Simulation summary

| Crystal | Symmetry | Case | Functional | Remark | Result |
|---|---|---|---|---|---|
| Si–Si bond hydrolysis by liquid water at the (100)-like Si(OH)F-Si edge site of the H-terminated Si10 cage cluster | - | 3 further explicit waters, in pure water, direct path with no adduct | PBE0-D3(BJ)/SMD//B3LYP-D4 | this method missed its lab check | Gibbs energy change ΔG for forming the prereaction complex from the separated reactants at 25 °C 1.7 kJ/mol; Gibbs energy of the first transition state relative to the separated reactants (Si-O forms, Si-Si breaks and 2 H transfers, 25 °C) 72.9 kJ/mol; relative free energy of the post-cleavage intermediate carrying a new group on its center (25 °C, sum of isolated reactants set to zero) 49.0 kJ/mol; Gibbs free energy of TS2 (2 H transfers) relative to the separated reactants at 25 °C 47.5 kJ/mol; Gibbs free energy of the product complex relative to the separated reactants at 25 °C -63.8 kJ/mol |
| intermediate of the gas-phase ligand exchange Ta((CH3)3CN)(N(CH3)2)3 + AlH3 → TaH((CH3)3CN)(N(CH3)2)2 + AlH2(N(CH3)2) | - | singlet, with both the old and the new bonds | ωB97X-D3(BJ) | - | S − ΣS(free reactants) at 298 K, 1 bar -165.5 J/(mol K); additional inter-reactant Ta–Al bond distance 3.00 Å; Mayer bond order (MBO) of the additional Ta–Al bond linking the reactants 0.16; Hirshfeld charge of the first reactant fragment 0.18 e |
| Mo substituting for Ru at the Σ3 (112)[1-10] symmetric tilt grain boundary in RuAl with the CsCl structure | - | most stable site, one solute atom per 0.87 nm² | DFT-r2SCAN | the host has moments that may be an artifact | nearest Ru neighbor distance of the Mo solute 2.35 Å; nearest Al neighbor distance of the Mo solute 2.61 Å; net atomic charge of the Mo solute (Bader) -0.06 e; atomic volume of the Mo solute (Voronoi) 14.4 Å^3 |
| α-cristobalite SiO2(101) with 4.9 single silanols per nm² | - | C atom (in C8H21HfN2O; bonded to 2 H, N and C; one of 4 alike) of the adsorbed product of the step O-Hf(NEt2)3* + H2O → O-Hf(NEt2)2(OH)* + HNEt2 (earlier: Hf(NEt2)4 binds at O-H and loses NEt2 as HNEt2), coverage 0.61 per nm² | HSE06 ΔSCF on r²SCAN+rVV10 geometries | not checked against measurements; the product may have lower forms | core-level C 1s binding-energy shift (relative to C bonded to 2 H, N and C in gaseous Hf(NEt2)4) -0.07 eV |
| non-crystalline Al2O3 carrying 7.2 OH per nm² of surface | - | surface O atom (bonded to H and 2 Al; donating an H bond to O; 3.3 Å below the adsorbate-free surface's top heavy atom) beside reacted XeF2 (split into Xe (with no bond to the surface) and 2 × F (on Al)), coverage 0.90 per nm² | r²SCAN ΔSCF on r²SCAN+rVV10 geometries | its lab check passed, but had no case like this; one small patch, and a learned potential made the glass; the surface is metastable, as it has a lower form; other products may be lower | O 1s core ionization energy (relative to the vacuum level of the surface with no adsorbate, calibrated using one experimental peak) 536.85 eV; oxygen 1s core-electron binding energy shift (ΔCEBE) from the same level in the substrate 0.82 eV; initial-state part of BE(O 1s) − BE(substrate O 1s) 0.29 eV; O 1s final-state shift vs. the substrate line 0.53 eV |
| Si-F scission by OH⁻ (aq., SiH(SiH3)2-F cluster for post-halogen-etch Si) | - | 3 further explicit waters, etchant at 1 mol/L, associative path | LC-ωPBE-D3(BJ)/SMD//B3LYP-D4 | this method missed its lab check; the change with temperature is unreliable; rough, as its top isn't a saddle | log10 of the Eyring rate constant per bond (s⁻¹) at 80 °C and 1 M etchant 5.8 |
| V2Nb4Si5 | Ibam | r2SCAN structure, axes c < a < b | r²SCAN + Boltzmann transport with a constant mean free path | not checked against measurements | transverse ordinary magnetoresistance Δρ/ρ_0 (three-axis mean, B × mean free path = 100 T·nm) 5.5 %; transverse ordinary magnetoresistance Δρ/ρ_0 (three-axis mean, B × mean free path = 1000 T·nm) 100 %; ordinary (orbital) longitudinal magnetoresistance averaged over three axes at a field–mean-free-path product of 100 T nm 2.6 %; ordinary (orbital) longitudinal magnetoresistance averaged over three axes at a field–mean-free-path product of 1000 T nm 30 % |
| H diffusing along the Σ11 (113)[1-10] STGB of fcc Rh | - | - | RPBE | the same calculation in r2SCAN missed its lab check | energy barrier for interstitial hydrogen migration parallel to [1-10] 0.27 eV; energy barrier for interstitial hydrogen migration parallel to [33-2] 0.39 eV |
| non-crystalline In–Ga–Zn oxide with [In]:[Ga]:[Zn] = 3:1:1 | - | In atom (bonded to 5 O; 3.55 Å from the defect) at an O vacancy holding two H (charge 0; as two H on metals; the missing O was bonded to 2 In and 2 Zn; nearest metals Zn at 1.9 Å, In at 2.2 Å, Zn at 2.5 Å, In at 2.5 Å and Zn at 3.0 Å) | LAK on r²SCAN geometries | such values missed their lab check, which had only other elements; a learned potential made the glass | quadrupole coupling constant C_Q of ¹¹⁵In 142 MHz |
| amorphous InGaZnO4 | - | H atom (neighbours Zn at 1.75 Å (which has 4 O); nearest O at 2.52 and 2.56 Å) with the most spin in its sphere at interstitial H (charge 0; as H on metal; nearest metals Zn at 1.8 Å, Zn at 2.3 Å, In at 3.2 Å, Ga at 3.2 Å and In at 3.3 Å) | DFT-r2SCAN | a learned potential made the glass; the structure isn't a minimum in HSE06; this form is never the stable one in HSE06 | isotropic part of the ¹H hyperfine tensor 1030 MHz; principal value of A(¹H) with the smallest magnitude 1028 MHz; principal hyperfine parameter A_ii of ¹H (second largest in magnitude) 1031 MHz; ¹H hyperfine coupling tensor principal component (largest in magnitude) 1033 MHz |
| Cu2ScSi2 | I4/mmm | r2SCAN structure | DFT-HSE06 | - | average Fermi velocity 9.25 ×10⁵ m/s |
| α-PbO2 phase of TiO2 with 2 lutetium in place of titanium and 1 oxygen vacancy per 12 formula units | - | lowest arrangement found, stress-free | r²SCAN+rVV10 | this method missed its lab check; the rutile cell can't hold a distortion that may lower it; the α-PbO2-type cell is partly reconstructed; these methods wrongly put other TiO2 phases below rutile; the α-PbO2-type cell's phonons weren't tested | total energy referenced to the rutile polymorph -60.7 meV per formula unit |
| amorphous ternary oxide containing indium and zinc in a mole ratio of 1 to 2 | - | Zn atom (bonded to 4 O; to 5 O without the defect; 2.41 Å from the defect) at an O vacancy (charge +2; the missing O was bonded to 3 In and 2 Zn; nearest metals Zn at 2.2 Å, In at 2.4 Å, In at 2.4 Å, Zn at 2.4 Å and In at 2.6 Å) | HSE06 on r²SCAN geometries | such values missed their lab check; a learned potential made the glass | ⁶⁷Zn NMR quadrupolar coupling parameter C_Q 20.5 MHz |
| ZrCl4 adsorbate on bixbyite Y2O3(111) bearing 3.1 bridging F per nm² from fluorination | - | coverage 0.52 per nm², intact | ωB97M-V//r²SCAN+rVV10 | not checked against measurements; partly dissociated, with a bond stretched by over 18%; at best metastable, as a reacted form is lower in r2SCAN+rVV10 | E_ad (negative values indicate attraction to the surface) -3.41 eV |
| zinc blende Al0.75Sc0.25N with In on 16.7% of the cation sites | - | stress-free, one quasi-random Al28Sc12In8N48 cell | HSE06 on r²SCAN+rVV10 geometries | not checked against measurements | VBO vs. wurtzite phase, anion-site alignment -0.12 eV; conduction-band offset relative to the wurtzite phase, aligned at the anions -0.22 eV |
| the gas-phase ion-pair formation e⁻ + Ru(CO)4(PH3) → Ru(CO)3(PH3)⁻ + CO⁺ + e⁻ | - | - | r²SCAN-D4//ωB97X-D3(BJ) | not checked against measurements | thermochemical threshold at 0 K 13.74 eV |
| Mg at an Ta site in a-TaN | - | mean over sites | RPBE on r²SCAN geometries | not checked against measurements; a learned potential made the glass | substitutional formation energy referenced to bulk Mg and bulk Ta 0.40 eV |
| layered hexagonal (held flat) GaN with In on 33.3% of the cation sites | - | clamped to the wurtzite phase's (0001) plane at +3% biaxial strain, one quasi-random Ga32In16N48 cell | r²SCAN+rVV10 | the same calculation in HSE06 missed its lab check | calculated VBM–CBM gap (counting any defect levels) 1.3 eV |
| a Si dangling bond (backed by two O and one Si) near the interface of SiO2 on Si(111) | - | 1.4 Å into the amorphous SiO2 from interface 1, total charge 0, reaction: Si• + NH3 → Si-NH2 + H | DFT-HSE06 | one path at one site in one model; the released atom ends up bonded, not free; an end point may not be fully relaxed; not checked against measurements | E_IS relative to neutral DB + NH3(g) 0.27 eV |
| wurtzite AlN with Zn on 16.7% of the cation sites and Hf on 16.7% of the cation sites | - | (0001) film at +1% biaxial strain, one quasi-random Al32Zn8Hf8N48 cell, single domain | DFT-r2SCAN | the same calculation in r2SCAN+rVV10 missed its lab check | out-of-plane d33,f of a substrate-clamped film 9.56 pm/V |
| GaEt3 adsorbed on amorphous Si3N4 with 4.3 NH2 and 4.3 NH per nm² | - | coverage 0.86 per nm², intact | r²SCAN+rVV10 | one small patch, and a learned potential made the glass; the surface is metastable, as it has a lower form | deformation energy of the substrate 0.21 eV; deformation energy of the adsorbate 0.41 eV; interaction term of the adsorption energy, with adsorbate and surface in their deformed geometries -1.97 eV; nonlocal vdW term of the adsorption energy -0.56 eV |
| non-crystalline In–Ga–Zn oxide with [In]:[Ga]:[Zn] = 4:1:1 | - | O atom (bonded to 2 In, 1 Ga and 1 Zn; 2.74 Å from the defect) at an O vacancy holding two H (charge +2; as one H on metal and a hydroxyl; the missing O was bonded to 3 In and 1 Ga; nearest metals In at 2.2 Å, In at 2.2 Å, In at 2.3 Å, Ga at 2.4 Å and In at 3.1 Å) | HSE06 on r²SCAN geometries | such values missed their lab check; a learned potential made the glass | C_Q (e²qQ/h) of ¹⁷O -2.94 MHz |
| GaN (gallium nitride) | P6_3mc | wurtzite structure, under a constant hydrostatic pressure of 4 GPa, in shear on (0001) along [1-100], other stresses relaxed, stress and strain counted from the hydrostatic state | DFT-r2SCAN | - | volumetric strain at a shear strain of 21% -1.1 %; volumetric strain at a shear strain of 24.5% -1.6 %; volumetric strain at a shear strain of 28% -2.1 %; volumetric strain at a shear strain of 31.5% -2.7 %; volumetric strain at a shear strain of 33% -3.0 %; volumetric strain at a shear strain of 35% -3.3 % |
| gaseous BH(PH3) | - | name: hydrido(phosphine)boron | ωB97M-V//ωB97X-D3(BJ) | - | B 2p character of the orbital vacated on vertical ionization 67 %; H 1s character of the orbital vacated on vertical ionization 17 %; P 3p character of the orbital vacated on vertical ionization 5 %; fraction of the orbital vacated by vertical ionization not spanned by the occupied free-atom shells 11 %; rms radius of the hole orbital for vertical ionization 1.6 Å |